Computed values

When Al2GaZr (I4/mmm, No. 139) is calculated with PBEsol, the density of states within about 0.4 eV of the Fermi level is 0.329 states/eV per atom.
When Al_Ga (10-fold site) in Ga5Mg6N (R-3c, No. 167) (1-in-10 replacement) is calculated with PBEsol, the density of states within about 0.4 eV of the Fermi level is 0.283 states/eV per atom.
We ran HSE06 on Al3LaPt4 (C2/m, No. 12) and found that its density of states within about 0.4 eV of the Fermi level is 0.222 states/eV per atom.
We ran LDA on BiGeSe2Y4 (P2/m, No. 10) and found that its density of states within about 0.4 eV of the Fermi level is 0.285 states/eV per atom.
When Pd5Zr3 (P4/mmm, No. 123) is calculated with MS1, the density of states within about 0.4 eV of the Fermi level is 0.541 states/eV per atom.
When Pd_Al in AlCNb2 MAX phase (1-in-8 replacement) is calculated with HISS, the density of states within about 0.4 eV of the Fermi level is 0.331 states/eV per atom.
We ran vdW-DF2 on Cd_In in InLaZn (P6_3mc, No. 186) (1-in-8 replacement) and found that its density of states within about 0.4 eV of the Fermi level is 0.628 states/eV per atom.
When As_Ge in CuGeTi (Pnma, No. 62) (25% As doping) is calculated with r2SCAN, the density of states within about 0.4 eV of the Fermi level is 0.604 states/eV per atom.
When Co2Lu4Mg3 (P2/m, No. 10) is calculated with optB88-vdW, the density of states within about 0.4 eV of the Fermi level is 0.853 states/eV per atom.
When neutral V_In in In2Mg6N (Fm-3m, No. 225) (72-atom host supercell) is calculated with HSE06, the density of states within about 0.4 eV of the Fermi level is 0.337 states/eV per atom.
When neutral Ar_i in MnS2Zr6 (P31m, No. 157) (27-atom host supercell) is calculated with r2SCAN, the density of states within about 0.4 eV of the Fermi level is 0.693 states/eV per atom, the spin polarisation near the Fermi level is -5.96 % and the largest spin moment on one atom is 2.001 μB.
We ran r2SCAN+SOC on Ba8Sr6Ir (R-3) and found that its density of states within about 0.4 eV of the Fermi level is 1.231 states/eV per atom.
We ran PBEsol on O_C (next to 4 Hf and 2 Zr) in C3HfZr2 (I4/mmm, No. 139) (1-in-15 replacement) and found that its density of states within about 0.4 eV of the Fermi level is 0.174 states/eV per atom.
When Nb_Ca in CaCu2O3 (Pmmn, No. 59) (1-in-8 replacement) is calculated with HSE06, the density of states within about 0.4 eV of the Fermi level is 0.183 states/eV per atom.
We ran HSE06 on a neutral Y vacancy in Y2AuZn7 (P-4m2) (30-atom cell) and found that its density of states within about 0.4 eV of the Fermi level is 0.443 states/eV per atom.
When CoCr3 (Immm, No. 71) is calculated with r2SCAN, the density of states within about 0.4 eV of the Fermi level is 0.897 states/eV per atom, the spin polarisation near the Fermi level is 15.26 % and the largest spin moment on one atom is 1.557 μB.